Compound; Symmetry; Theory; Remark; Energy of mixing from AgTlS2 and NaTlS2 in the R-3m structure [meV/atom]
Tl3Ag2NaS6; C2/m; WC; doubtful: it includes the strain energy of another functional's geometry; 12.02